| formula | space group | case | method | result |
|---|---|---|---|---|
| C9H6FeO8 | P-1 | at 1.5 GPa | HSE06+D3(BJ) | lowest optical phonon at the zone centre (negative if imaginary) 43.78 cm⁻¹ |
| trigonal MnNa2O8P2Pb | P-3m1 | - | PBEsol | net moment 0.4 μB per atom |
| monoclinic Cl5HSi2 | P21/c | - | PET-MAD-S 1.6+D3(BJ) (machine-learned potential) | lowest optical phonon at the zone centre (negative if imaginary) 21.64 cm⁻¹ |
| Ga2Al5P7 | R3m | +1% uniaxial strain along [11-20] | PBEsol | computed band gap 1.3 eV |